Computed values

With scalar-relativistic LDA, we obtain for an isolated pair of neutral P and Se atoms (lowest electronic state found, classical scattering by the repulsive part of the potential, by centre-of-mass energy) (remark: not checked against measurements) an elastic momentum-transfer cross section Qm at 100 eV of 3.53 Å², an elastic momentum-transfer cross section Qm at 300 eV of 2.03 Å², an elastic momentum-transfer cross section Qm at 1000 eV of 1.02 Å² and an elastic momentum-transfer cross section Qm at 3000 eV of 0.477 Å².
Calculations on the reaction HBr(g) → HBr(surface, split or whole) on initially bare amorphous InGaZnO4, after adsorbing 12.0 HBr per nm² (1.16 nm² cell) with rev-vdW-DF2//r²SCAN+rVV10 (remark: not checked against measurements; a rebuilt layer, which a real surface needn't reach; one patch of a glass that a learned potential made) yield an integral reaction energy at this coverage, averaged from zero coverage of -1.48 eV and an average reaction energy from 7.7 per nm² to this coverage of -1.10 eV.
Calculations on the dissociation of adsorbed HfNI into adsorbed HfN and I on Hf/N-terminated HfN(100) with rev-vdW-DF2 (remark: this method missed its lab check; the program warned about an electronic state; the saddle has no imaginary mode on a rigid slab; the saddle is mainly another motion than the bond's breaking) yield an activation barrier relative to the adsorbed reactant of 0.46 eV.
Calculations on tetragonal (P42/nmc) ZrO2 with Gd on 6.25% of the cation sites and Ta on 6.25% of the cation sites (stress-free, one quasi-random Zr28Gd2Ta2O64 cell) with r²SCAN+rVV10 (remark: this method missed its lab check) yield an orientationally averaged static dielectric constant, clamped cell of 46.4, a smallest principal static relative permittivity, strain-clamped of 20.7, an intermediate principal low-frequency dielectric constant at constant strain, ionic plus electronic of 54.1 and a largest principal static dielectric constant at fixed strain of 64.4.
Calculations on the gas-phase dissociative ionization e⁻ + GaCl3(AsH3) → GaCl2(AsH3)⁺ + Cl + 2 e⁻ with CCSD(T)//ωB97X-D3(BJ) (remark: not checked against measurements) yield a 0 K thermochemical limit for the reaction of 11.06 eV.
With HSE06+rVV10 on r²SCAN+rVV10 geometries, we obtain for single aluminum adatom on suspended monolayer PtS2 (1T polytype) without defects (initial adsorption site, periodic layer of 48 atoms per supercell) a highest occupied molecular orbital (HOMO) energy with respect to the vacuum on the atom's side of the sheet of -5.01 eV and a LUMO energy relative to the vacuum level on the atom's side of -4.30 eV.
With HSE06 on r²SCAN+rVV10 geometries, we obtain for P21/c ZrO2 (film constrained in plane to the (011) net of the polar phase, biaxially strained by 0%, in its own energetically favored orientation) (remark: not checked against measurements) a calculated E_gap of 5.52 eV.
With r²SCAN+rVV10//rev-vdW-DF2, we obtain for AlI3* → AlI2* + I* on Al-terminated θ-CuAl2(001) with 21.9 Cu/nm² preadsorbed (supercell area of 1.46 nm²) (remark: the same calculation in rev-vdW-DF2 missed its lab check on clean surfaces' barriers; the layer has a lower arrangement that the search missed; the surface itself rearranges; the layer rearranges into a lower form than its reference; the layer is metastable; no saddle was found on the path; a reactant or product has no intact minimum; further bonds break past the saddle) a maximum energy along the proposed reaction path, relative to the gas-phase reactant of -3.90 eV.
With r2SCAN meta-GGA, we obtain for an O atom (bonded to 2 In and 1 Ga at 1.83 to 2.13 Å) in amorphous phase of In-Ga-Zn-O with 1:4:1 cation stoichiometry (sample 2, generated by quenching, no defect introduced) (remark: such values missed their lab check; a learned potential made the glass; the sign means little, as η is near 1) a ¹⁷O C_Q of -4.19 MHz and a ηQ of 0.98.
Calculations on the Ga_{W} defect in 2H-WS2 with G₀W₀@r²SCAN + r²SCAN+rVV10 relaxation energies (remark: a lower state may be missing; a doubtful quasiparticle; not converged with the cell's size; not checked against measurements) yield an acceptor ionization energy (-1/0) of 0.56 eV.
With ωB97M-V/SMD//B3LYP-D4, we obtain for the aqueous cleavage of the Si-Ge bond of SiH(SiH3)2-GeH3 (a cluster model of SiGe) by OH⁻ (3 further explicit waters, etchant at 1 mol/L, associative path) (remark: this method missed its lab check) an electronic energy of the entrance-channel complex relative to the separated-reactant asymptote of -22.1 kJ/mol, an electronic energy of the Si–O bond-forming first transition state with respect to the separated reactants of -14.3 kJ/mol, a ΔEel (separated reactants → INT1 adduct) of -41.1 kJ/mol, a ΔE(TS2, Si–Ge cleavage) relative to separated reactants of -10.4 kJ/mol, an E_elec rel. to isolated reactants (2nd intermediate, bond broken, new group on centre) of -48.6 kJ/mol and an electronic energy ΔE of the third TS (transfer of H) measured from the isolated reactants of -15.7 kJ/mol.
Calculations on Cu5/Rh(111) (most stable three-dimensional or standing geometry) with DFT (PBEsol) yield a d_min(Cu-Cu) in the cluster of 2.39 Å, a distance to the nearest surface Rh atom of 2.45 Å, a cluster charge by Bader (QTAIM) partitioning of 0.46 e, a Σm_Hirshfeld over the cluster atoms (spin only) of 0.0 Bohr magnetons and an adhesion energy of the cluster to the support, without cluster relaxation energy (positive = attractive) of 9.08 eV.